LAK ΔSCF on r²SCAN geometries run on amorphous In-Ga-Zn oxide (In:Ga:Zn = 2:1:3), In atom (with a share of the trapped electrons; neighbours O at 2.13, 2.19, 2.23 and 2.29 Å; nearest metal In at 3.00 Å; 3.57 Å from the defect) at interstitial H (charge -1; as a hydroxyl; nearest metals Zn at 2.3 Å, Zn at 2.4 Å, Ga at 2.7 Å, Zn at 2.9 Å and Ga at 3.0 Å) (remark: not checked against measurements; a learned potential made the glass; it may ionize in a larger cell; metals trap two of the electrons, and in HSE06 such forms are almost never as stable as charge +1; without the cell's charged background, about 0.2 eV higher per unit of positive charge) finished: In 3d chemical shift in binding energy, referenced to the average of all In sites in the defect-free film = -0.63 eV
HSE06 ΔSCF on r²SCAN geometries run on non-crystalline In-Ga oxide of metal composition In:Ga = 1:2, In atom (with a share of the trapped electrons; neighbours O at 2.11, 2.22, 2.31 and 2.45 Å; nearest metal Ga at 2.69 Å; 3.39 Å from the defect) at interstitial H (charge -1; as a hydroxyl; nearest metals Ga at 2.4 Å, Ga at 2.5 Å, Ga at 2.7 Å, Ga at 2.8 Å and In at 3.2 Å) (remark: not checked against measurements; a learned potential made the glass; it may ionize in a larger cell; metals trap two of the electrons, and in HSE06 such forms are almost never as stable as charge +1; without the cell's charged background, about 0.2 eV higher per unit of positive charge) finished: In 3d chemical shift in binding energy, referenced to the average of all In sites in the defect-free film = -0.90 eV
HSE06 ΔSCF on r²SCAN geometries run on non-crystalline In-Zn oxide of metal composition In:Zn = 5:1, In atom (neighbours O at 2.15, 2.16, 2.18, 2.23 and 2.45 Å; H at 1.82 Å; nearest metal Zn at 3.06 Å; 1.82 Å from the defect) at an O vacancy holding one H (charge -1; as H on metal; the missing O was bonded to 3 In; nearest metals In at 1.7 Å, In at 1.9 Å, In at 2.3 Å, Zn at 3.0 Å and In at 3.8 Å) (remark: not checked against measurements; a learned potential made the glass; it may ionize in a larger cell; metals trap two of the electrons, and in HSE06 such forms are almost never as stable as charge +1; without the cell's charged background, about 0.2 eV higher per unit of positive charge) finished: In 3d chemical shift in binding energy, referenced to the average of all In sites in the defect-free film = -0.36 eV
r²SCAN ΔSCF run on amorphous indium gallium zinc oxide with an atomic ratio of In:Ga:Zn = 3:1:1, In atom (with a share of the trapped electrons; neighbours O at 2.09, 2.10 and 2.11 Å; nearest metal In at 2.74 Å; 1.82 Å from the defect) at an O vacancy (charge 0; the missing O was bonded to 3 In and 1 Zn; nearest metals In at 1.8 Å, In at 2.1 Å, Zn at 2.4 Å, In at 2.4 Å and Ga at 2.9 Å) (remark: not checked against measurements; a learned potential made the glass) finished: In 3d chemical shift in binding energy, referenced to the average of all In sites in the defect-free film = -0.06 eV